Formula	Space group	Theory	Result
Ca2Au2AsP	P-6m2	r2SCAN	ħω_p 1.32 eV; root mean square (RMS) electron velocity on the Fermi surface 6.91 ×10⁵ m/s; product of resistivity and mean free path 209 ×10⁻¹⁶ Ω m²; min. plasma freq. 0.41 eV; max. plasma freq. 1.59 eV; resistivity scaling figure of merit ρλ for the best axis 148 ×10⁻¹⁶ Ω m²
CoSn4	P3121	r2SCAN	mean imaginary part of the interband dielectric function from 800 to 2500 nm 51
YNiAl	P-62m	r2SCAN	average net Bader charge per Y atom 1.55 e; average net Bader charge per Ni atom -2.04 e; average net Bader charge per Al atom 0.49 e
Mg6Ag10Ga	P-31m	r2SCAN	λ at the reflectance dip 520 nm; reflectance at the dip 74 %
Ag5 Zn2	#15	r2SCAN	V/N 16.3 Å³ per atom
NaLiCO3 (lithium sodium carbonate)	#189	r2SCAN	shortest C–O distance 1.29 Å; shortest Li–O distance 1.91 Å; shortest Na–O distance 2.39 Å
Al1 V5 W2	#139	r2SCAN	ħω_p 4.53 eV; root mean square (RMS) electron velocity on the Fermi surface 3.98 ×10⁵ m/s; product of resistivity and mean free path 10.6 ×10⁻¹⁶ Ω m²; min. plasma freq. 4.51 eV; max. plasma freq. 4.57 eV; resistivity scaling figure of merit ρλ for the best axis 10.5 ×10⁻¹⁶ Ω m²
Fe5 V1 Zr4	#123	r2SCAN	absorptive part of the interband relative permittivity at 0.5 eV 70; absorptive part of the interband relative permittivity at 0.75 eV 56; absorptive part of the interband relative permittivity at 1 eV 44; absorptive part of the interband relative permittivity at 1.25 eV 35; absorptive part of the interband relative permittivity at 1.5 eV 27; absorptive part of the interband relative permittivity at 2 eV 22
Ge1 La3 Sb1	#63	r2SCAN+rVV10	lanthanum 5d density of states at the Fermi energy per eV per lanthanum atom 0.93; lanthanum 4f density of states at the Fermi energy per eV per lanthanum atom 0.070; germanium 4s density of states at the Fermi energy per eV per germanium atom 0.011; germanium 4p density of states at the Fermi energy per eV per germanium atom 0.16; antimony 5s density of states at the Fermi energy per eV per antimony atom 0.004; antimony 5p density of states at the Fermi energy per eV per antimony atom 0.074
Ga2 La2 Zn15	#166	r2SCAN	heat of formation -0.30 eV atom⁻¹
Ge1 Pt1 Ta1	#62	r2SCAN	electron occupation of the 4p subshell per germanium atom 3.0; occupied Ge 4p band center relative to the Fermi level -4.95 eV
LiPaNpO6	P-31c	r2SCAN	⟨V_Bader⟩(Li) 3.1 Å3; ⟨V_Bader⟩(Pa) 15.9 Å3; ⟨V_Bader⟩(Np) 13.8 Å3; ⟨V_Bader⟩(O) 14.2 Å3